| compound | symmetry | case | functional | remark | result |
|---|---|---|---|---|---|
| AgSn2(PO4)3 | R-3c | electrons | r²SCAN+SOC | - | Seebeck coefficient at 900 K (doping 1e+18 per cm³) -525 μV/K; Seebeck coefficient at 900 K (doping 1e+19 per cm³) -328 μV/K; Seebeck coefficient at 900 K (doping 1e+20 per cm³) -149 μV/K |
| Ag2CdGeTe3Se | Cm | electrons | r²SCAN+SOC | The undoped crystal's own electrons and holes change the coefficient by 10 μV/K or more up to 10¹⁹ per cm³ at 600 K and up to 10¹⁹ at 900 K, and the second set's often at heavier doping and lower temperature too. Those values hang on the gap, and on giving electrons and holes the same relaxation time. r2SCAN usually makes a gap too narrow. HSE06 gives these bands a gap of 0.50 eV | Seebeck coefficient at 900 K (doping 1e+18 per cm³) -90 μV/K; Seebeck coefficient at 900 K (doping 1e+19 per cm³) -149 μV/K; Seebeck coefficient at 900 K (doping 1e+20 per cm³) -157 μV/K |
| ordered RuSe0.5S1.5 | P2_1 | mobile electrons | r²SCAN+SOC | The undoped crystal's own electrons and holes change the coefficient by 10 μV/K or more up to 10¹⁹ per cm³ at 900 K, and the second set's often at heavier doping and lower temperature too. Those values hang on the gap, and on giving electrons and holes the same relaxation time. r2SCAN usually makes a gap too narrow. HSE06 gives these bands a gap of 1.45 eV | Seebeck coefficient at 900 K (doping 1e+18 per cm³) -308 μV/K; Seebeck coefficient at 900 K (doping 1e+19 per cm³) -294 μV/K; Seebeck coefficient at 900 K (doping 1e+20 per cm³) -137 μV/K |
| lanthanum dititanate | Cmc2_1 | mobile holes (h⁺) | HSE06+SOC | - | Seebeck coefficient at 900 K (doping 1e+18 per cm³) 820 μV/K; Seebeck coefficient at 900 K (doping 1e+19 per cm³) 622 μV/K; Seebeck coefficient at 900 K (doping 1e+20 per cm³) 424 μV/K; Seebeck coefficient at 900 K (doping 1e+21 per cm³) 230 μV/K |
| BaNbVO6 | P3 | mobile electrons | r²SCAN+SOC | The electrons are so heavy that they may hop rather than move in bands, which the calculation assumes | Seebeck coefficient at 900 K (doping 1e+18 per cm³) -894 μV/K; Seebeck coefficient at 900 K (doping 1e+19 per cm³) -696 μV/K; Seebeck coefficient at 900 K (doping 1e+20 per cm³) -497 μV/K; Seebeck coefficient at 900 K (doping 1e+21 per cm³) -299 μV/K |
| CaSnF6 | Fm-3m | mobile electrons | HSE06+SOC | - | Seebeck coefficient at 900 K (doping 1e+18 per cm³) -592 μV/K; Seebeck coefficient at 900 K (doping 1e+19 per cm³) -395 μV/K; Seebeck coefficient at 900 K (doping 1e+20 per cm³) -205 μV/K; Seebeck coefficient at 900 K (doping 1e+21 per cm³) -64 μV/K |
| YB4 | P4/mbm | electrons | HSE06+SOC | - | Seebeck coefficient at 900 K (doping 1e+18 per cm³) 3 μV/K; Seebeck coefficient at 900 K (doping 1e+19 per cm³) 3 μV/K; Seebeck coefficient at 900 K (doping 1e+20 per cm³) 2 μV/K; Seebeck coefficient at 900 K (doping 1e+21 per cm³) -8 μV/K |
| SbSiTe3 | R-3 | mobile electrons | r²SCAN+SOC | The undoped crystal's own electrons and holes change the coefficient by 10 μV/K or more up to 10¹⁸ per cm³ at 600 K and up to 10¹⁹ at 900 K, and the second set's often at heavier doping and lower temperature too. Those values hang on the gap, and on giving electrons and holes the same relaxation time. r2SCAN usually makes a gap too narrow. HSE06 gives these bands a gap of 0.66 eV | Seebeck coefficient at 900 K (doping 1e+18 per cm³) -170 μV/K; Seebeck coefficient at 900 K (doping 1e+19 per cm³) -341 μV/K; Seebeck coefficient at 900 K (doping 1e+20 per cm³) -221 μV/K; Seebeck coefficient at 900 K (doping 1e+21 per cm³) -97 μV/K |
| MgHfPt2Sb2 | I-42d | mobile electrons | r²SCAN+SOC | The undoped crystal's own electrons and holes change the coefficient by 10 μV/K or more up to 10¹⁸ per cm³ at 300 K, up to 10¹⁹ at 600 K and up to 10²⁰ at 900 K, and the second set's often at heavier doping and lower temperature too. Those values, of which some even have their sign reversed, hang on the gap, and on giving electrons and holes the same relaxation time. HSE06 gives these bands a gap of 0.07 eV | Seebeck coefficient at 900 K (doping 1e+18 per cm³) 25 μV/K; Seebeck coefficient at 900 K (doping 1e+19 per cm³) -21 μV/K; Seebeck coefficient at 900 K (doping 1e+20 per cm³) -130 μV/K |
| Na2ZnS2 | Ibam | mobile electrons | r²SCAN+SOC | - | Seebeck coefficient at 900 K (doping 1e+18 per cm³) -472 μV/K; Seebeck coefficient at 900 K (doping 1e+19 per cm³) -278 μV/K; Seebeck coefficient at 900 K (doping 1e+20 per cm³) -112 μV/K |
| NaCl-type sodium hydride | - | mobile holes (h⁺) | r²SCAN+SOC | - | Seebeck coefficient at 900 K (doping 1e+18 per cm³) 876 μV/K; Seebeck coefficient at 900 K (doping 1e+19 per cm³) 678 μV/K; Seebeck coefficient at 900 K (doping 1e+20 per cm³) 479 μV/K; Seebeck coefficient at 900 K (doping 1e+21 per cm³) 282 μV/K |
| molybdic oxide | Pc | mobile holes (h⁺) | r²SCAN+SOC | - | Seebeck coefficient at 900 K (doping 1e+18 per cm³) 742 μV/K; Seebeck coefficient at 900 K (doping 1e+19 per cm³) 546 μV/K; Seebeck coefficient at 900 K (doping 1e+20 per cm³) 347 μV/K; Seebeck coefficient at 900 K (doping 1e+21 per cm³) 149 μV/K |
| Sn2TeS6 | P-31m | electrons | r²SCAN+SOC | The undoped crystal's own electrons and holes change the coefficient by 10 μV/K or more up to 10¹⁸ per cm³ at 900 K, and the second set's often at heavier doping and lower temperature too. Those values hang on the gap, and on giving electrons and holes the same relaxation time. r2SCAN usually makes a gap too narrow. HSE06 gives these bands a gap of 1.36 eV | Seebeck coefficient at 900 K (doping 1e+18 per cm³) -535 μV/K; Seebeck coefficient at 900 K (doping 1e+19 per cm³) -524 μV/K; Seebeck coefficient at 900 K (doping 1e+20 per cm³) -331 μV/K; Seebeck coefficient at 900 K (doping 1e+21 per cm³) -148 μV/K |
| BaLaCuS3 | Pnma | mobile electrons | r²SCAN+SOC | - | Seebeck coefficient at 900 K (doping 1e+18 per cm³) -618 μV/K; Seebeck coefficient at 900 K (doping 1e+19 per cm³) -424 μV/K; Seebeck coefficient at 900 K (doping 1e+20 per cm³) -229 μV/K; Seebeck coefficient at 900 K (doping 1e+21 per cm³) -62 μV/K |
| BiSb3S6 | P2_1/m | mobile holes (h⁺) | HSE06+SOC | - | Seebeck coefficient at 900 K (doping 1e+18 per cm³) 666 μV/K; Seebeck coefficient at 900 K (doping 1e+19 per cm³) 489 μV/K; Seebeck coefficient at 900 K (doping 1e+20 per cm³) 290 μV/K; Seebeck coefficient at 900 K (doping 1e+21 per cm³) 100 μV/K |
| Ba3Lu4O9 | R32 | mobile electrons | HSE06+SOC | - | Seebeck coefficient at 900 K (doping 1e+18 per cm³) -709 μV/K; Seebeck coefficient at 900 K (doping 1e+19 per cm³) -511 μV/K; Seebeck coefficient at 900 K (doping 1e+20 per cm³) -318 μV/K; Seebeck coefficient at 900 K (doping 1e+21 per cm³) -144 μV/K |
| CaIn2O4 | Pnma | holes | r²SCAN+SOC | - | Seebeck coefficient at 900 K (doping 1e+18 per cm³) 875 μV/K; Seebeck coefficient at 900 K (doping 1e+19 per cm³) 677 μV/K; Seebeck coefficient at 900 K (doping 1e+20 per cm³) 478 μV/K; Seebeck coefficient at 900 K (doping 1e+21 per cm³) 280 μV/K |
| Cu2ZrTe3 | C2/m | mobile holes (h⁺) | r²SCAN+SOC | The undoped crystal's own electrons and holes change the coefficient by 10 μV/K or more up to 10¹⁹ per cm³ at 300 K, up to 10²⁰ at 600 K and up to 10²⁰ at 900 K, and the second set's often at heavier doping and lower temperature too. Those values, of which some even have their sign reversed, hang on the overlap, and on giving electrons and holes the same relaxation time. r2SCAN can close a real gap. HSE06 gives these bands a gap of 0.19 eV | Seebeck coefficient at 900 K (doping 1e+18 per cm³) -10 μV/K; Seebeck coefficient at 900 K (doping 1e+19 per cm³) -5 μV/K; Seebeck coefficient at 900 K (doping 1e+20 per cm³) 38 μV/K; Seebeck coefficient at 900 K (doping 1e+21 per cm³) 71 μV/K |
| Bi4In2S9 | P-3c1 | mobile holes (h⁺) | HSE06+SOC | - | Seebeck coefficient at 900 K (doping 1e+18 per cm³) 474 μV/K; Seebeck coefficient at 900 K (doping 1e+19 per cm³) 389 μV/K; Seebeck coefficient at 900 K (doping 1e+20 per cm³) 202 μV/K; Seebeck coefficient at 900 K (doping 1e+21 per cm³) 66 μV/K |
| Ba2ZrTaS6 | P21/c | electrons | HSE06+SOC | - | Seebeck coefficient at 900 K (doping 1e+18 per cm³) -27 μV/K; Seebeck coefficient at 900 K (doping 1e+19 per cm³) -27 μV/K; Seebeck coefficient at 900 K (doping 1e+20 per cm³) -26 μV/K; Seebeck coefficient at 900 K (doping 1e+21 per cm³) -20 μV/K |
| scandium tellurate | P321 | mobile electrons | r²SCAN+SOC | - | Seebeck coefficient at 900 K (doping 1e+18 per cm³) -642 μV/K; Seebeck coefficient at 900 K (doping 1e+19 per cm³) -444 μV/K; Seebeck coefficient at 900 K (doping 1e+20 per cm³) -252 μV/K; Seebeck coefficient at 900 K (doping 1e+21 per cm³) -98 μV/K |
| WO(P2O7) | C2/m | mobile holes (h⁺) | r²SCAN+SOC | The holes are so heavy that they may hop rather than move in bands, which the calculation assumes | Seebeck coefficient at 900 K (doping 1e+18 per cm³) 779 μV/K; Seebeck coefficient at 900 K (doping 1e+19 per cm³) 581 μV/K; Seebeck coefficient at 900 K (doping 1e+20 per cm³) 382 μV/K; Seebeck coefficient at 900 K (doping 1e+21 per cm³) 177 μV/K |
| DyMoB4 | Pbam | mobile holes (h⁺) | r²SCAN+SOC | The undoped crystal's own electrons and holes change the coefficient by 10 μV/K or more up to 10¹⁸ per cm³ at 300 K, up to 10¹⁹ at 600 K and up to 10²⁰ at 900 K, and the second set's often at heavier doping and lower temperature too. Those values, of which some even have their sign reversed, hang on the gap, and on giving electrons and holes the same relaxation time. r2SCAN usually makes a gap too narrow. In the DFT code and without spin-orbit coupling, HSE06 gives these bands a gap of 0.49 eV | Seebeck coefficient at 900 K (doping 1e+18 per cm³) -10 μV/K; Seebeck coefficient at 900 K (doping 1e+19 per cm³) 12 μV/K; Seebeck coefficient at 900 K (doping 1e+20 per cm³) 156 μV/K; Seebeck coefficient at 900 K (doping 1e+21 per cm³) 116 μV/K |
| KYS2 | R-3m | mobile holes (h⁺) | r²SCAN+SOC | - | Seebeck coefficient at 900 K (doping 1e+18 per cm³) 726 μV/K; Seebeck coefficient at 900 K (doping 1e+19 per cm³) 529 μV/K; Seebeck coefficient at 900 K (doping 1e+20 per cm³) 334 μV/K; Seebeck coefficient at 900 K (doping 1e+21 per cm³) 167 μV/K |